First-principles data

m-HfO$_{2}$, defect pair of a zirconium-for-hafnium substitution and a silicon-for-hafnium substitution ($\mathrm{Zr_{Hf}}$–$\mathrm{Si_{Hf}}$) by HSE06 hybrid DFT (remark: some electrons of Si_Hf–Zr_Hf(-2) may be the host's own; some electrons of Si_Hf(-2) may be the host's own) -> E$_{b}$ (energy cost of separating the pair) for ($\mathrm{Si_{Hf}}$–$\mathrm{Zr_{Hf}}$)$^{2-}$ formed from $\mathrm{Si_{Hf}}^{2-}$ + $\mathrm{Zr_{Hf}}^{0}$ 0.04 eV
sapphire (Al$_{2}$O$_{3}$), defect pair of a germanium-for-aluminum substitution and a fluorine-for-oxygen substitution ($\mathrm{Ge_{Al}}$–$\mathrm{F_{O}}$) by HSE06 hybrid DFT (remark: some electrons of F_O–Ge_Al(-3) may be the host's own) -> E$_{b}$ (energy cost of separating the pair) for ($\mathrm{F_{O}}$–$\mathrm{Ge_{Al}}$)$^{3-}$ formed from $\mathrm{F_{O}}^{-}$ + $\mathrm{Ge_{Al}}^{2-}$ 2.15 eV
monoclinic ZrO$_{2}$ in P2$_{1}$/c, defect pair of a titanium-for-zirconium substitution and a hafnium-for-zirconium substitution ($\mathrm{Ti_{Zr}}$–$\mathrm{Hf_{Zr}}$) by r2SCAN meta-GGA -> E$_{b}$ (energy cost of separating the pair) for ($\mathrm{Hf_{Zr}}$–$\mathrm{Ti_{Zr}}$)$^{0}$ formed from $\mathrm{Hf_{Zr}}^{0}$ + $\mathrm{Ti_{Zr}}^{0}$ 0.00 eV, E$_{b}$ (energy cost of separating the pair) for ($\mathrm{Hf_{Zr}}$–$\mathrm{Ti_{Zr}}$)$^{-}$ formed from $\mathrm{Hf_{Zr}}^{0}$ + $\mathrm{Ti_{Zr}}^{-}$ 0.00 eV, E$_{b}$ (energy cost of separating the pair) for ($\mathrm{Hf_{Zr}}$–$\mathrm{Ti_{Zr}}$)$^{2-}$ formed from $\mathrm{Hf_{Zr}}^{0}$ + $\mathrm{Ti_{Zr}}^{2-}$ 0.01 eV
wurtzite GaN, defect pair of a nitrogen interstitial and an arsenic-for-nitrogen substitution ($\mathrm{N_{i}}$–$\mathrm{As_{N}}$) by HSE06 hybrid DFT -> E$_{b}$ (energy cost of separating the pair) for ($\mathrm{As_{N}}$–$\mathrm{N_{i}}$)$^{+}$ formed from $\mathrm{As_{N}}^{0}$ + $\mathrm{N_{i}}^{+}$ -0.33 eV, E$_{b}$ (energy cost of separating the pair) for ($\mathrm{As_{N}}$–$\mathrm{N_{i}}$)$^{0}$ formed from $\mathrm{As_{N}}^{0}$ + $\mathrm{N_{i}}^{0}$ -0.26 eV